Simulation summary

Crystal; Theory; Remark; Result
AgGaS₂(101)/ZrOS(100) stack; r2SCAN+rVV10 with HSE06 band edges; -; "hole barrier from the film into the substrate 0.53 eV; electron barrier from the substrate into the film -0.68 eV"
InP(110)/InSb(110) interface; r2SCAN+rVV10; -; "separation work 0.64 J/m²; shortest interatomic distance across the interface 2.55 Å; interface dipole 0.31 eV"
P4/nmm LaOCl(001) on Immm Sr2PdO3(001); r2SCAN+rVV10 with HSE06 band edges; -; "hole barrier from the film into the substrate -3.64 eV; electron barrier from the substrate into the film -0.07 eV"
film of YPd₃(100) on AgScSe₂(0001); r2SCAN+rVV10 with HSE06 band edges; this method failed a lab check: a barrier's change between two metals on one substrate; "Schottky barrier Φn 1.09 eV; Schottky barrier Φp 0.26 eV"
ZnTe(110)/Bi₂Sn₂O₇(110) stack; r2SCAN+rVV10 with HSE06 band edges; -; hole barrier from the film into the substrate 2.88 eV
RuAl(110) bonded to NbC(001) (rock salt type); r2SCAN+rVV10; -; "ideal work of separation (W_sep) 2.99 J/m²; work of adhesion (lesser of the work of separation and twice the metal surface energy) 2.99 J/m²; contact angle θ 84 degrees; interface spacing 1.62 Å"
Ni₅Ga₃/F-terminated diamond(110); DFT (r2SCAN); -; interfacial energy γ -3.10 J/m²
ZnSnP₂(110)/ZnSnAs₂(110) stack; r2SCAN+rVV10 with HSE06 band edges; not checked against measurements; "hole barrier from the film into the substrate -0.47 eV; electron barrier from the substrate into the film 0.60 eV"
4H-SiC with an amorphous Sr₀.₂Be₀.₈O overlayer; r2SCAN with hybrid band edges; "a learned potential made the glass; this method failed a lab check: barrier for electrons"; conduction band discontinuity (insulator relative to the semiconductor) 1.294 eV
BeO₂H₂(001)/BAsO₄(100) stack; r2SCAN+rVV10 with HSE06 band edges; -; "hole barrier from the film into the substrate 0.32 eV; electron barrier from the substrate into the film 1.18 eV"
film of Zr₉S₂(101) on trigonal SiO₂(101̄0); r2SCAN+rVV10 with HSE06 band edges; this method failed a lab check: a barrier's change between two metals on one substrate; "Schottky barrier Φn 2.80 eV; Schottky barrier Φp 5.07 eV"
In0.9375Al0.0625As/InAs0.375P0.625 on GaSb(001); HSE06+SOC; -; "electron barrier from the first layer into the second layer 0.210 eV; hole barrier from the first layer into the second layer 0.115 eV; calculated band gap Eg of the first layer 0.359 eV; calculated band gap Eg of the second layer 0.684 eV"
Sc3Be on amorphous SiO2; DFT (r2SCAN); a learned potential made the glass; "eWF 3.435 eV; electrode work function (WF) after interface cleavage 3.062 eV; unrelaxed work of adhesion 4.360 J/m²"
Ir₂P(110)/NiS(022̄1) interface; r2SCAN+rVV10; -; "separation work 2.38 J/m²; shortest interatomic distance across the interface 2.29 Å; junction contact potential -0.19 eV"
film of Sn(100) on B₆P(011̄2); r2SCAN+rVV10 with HSE06 band edges; this method failed a lab check: a barrier's change between two metals on one substrate; "Schottky barrier Φn 1.32 eV; Schottky barrier Φp 1.88 eV"
K₀.₅Na₀.₅Ta₀.₅Sb₀.₅O₃–LaY₀.₅Al₀.₅O₃ heterointerface, pseudomorphic on K₀.₅Na₀.₅Ta₀.₅Sb₀.₅O₃(001); a dielectric-dependent hybrid+SOC; -; "hole barrier from the first layer into the second layer -0.544 eV; calculated band gap Eg of the first layer 5.494 eV; calculated band gap Eg of the second layer 6.825 eV"
film of TiC(100) on SiO₂(001) [I4̄2d]; r2SCAN+rVV10 with HSE06 band edges; this method failed a lab check: a barrier's change between two metals on one substrate; "Schottky barrier Φn 3.97 eV; Schottky barrier Φp 3.85 eV"
film of Ta₂Ni(110) on Si₂N₂O(010); r2SCAN+rVV10 with HSE06 band edges; this method failed a lab check: a barrier's change between two metals on one substrate; "Schottky barrier Φn 4.04 eV; Schottky barrier Φp 2.61 eV"
film of PtSi(101) on Ba₂NF(0001); r2SCAN+rVV10 with HSE06 band edges; this method failed a lab check: a barrier's change between two metals on one substrate; "Schottky barrier Φn 1.36 eV; Schottky barrier Φp 0.48 eV"
MgS₀.₃₇₅Se₀.₂₅Te₀.₃₇₅–MgTe₀.₁₈₇₅Se₀.₈₁₂₅ heterointerface, pseudomorphic on ZnTe(001); HSE06+SOC; -; "electron barrier from the first layer into the second layer -0.143 eV; hole barrier from the first layer into the second layer 0.272 eV; calculated band gap Eg of the first layer 2.851 eV; calculated band gap Eg of the second layer 2.980 eV"
Ti(0001) on YF3(111) (β-YF3 structure); r2SCAN+rVV10; this method failed a lab check: a work of adhesion's change between two substrates; "ideal work of separation (W_sep) 1.28 J/m²; work of adhesion (lesser of the work of separation and twice the metal surface energy) 1.28 J/m²; contact angle θ 118 degrees"
film of PrB₆(111) on TbPO₄(110); r2SCAN+rVV10 with HSE06 band edges; "this method failed a lab check: a barrier's change between two metals on one substrate; 4f levels left out"; "Schottky barrier Φn 2.67 eV; Schottky barrier Φp 5.24 eV"
TiTc(100)/TaC(100) interface; r2SCAN+rVV10; -; "separation work 6.02 J/m²; shortest interatomic distance across the interface 2.02 Å; junction contact potential 0.46 eV"
LuPd(111)/CaTiSiO₅(100) interface; r2SCAN+rVV10; -; "shortest interatomic distance across the interface 2.10 Å; interface dipole -0.97 eV"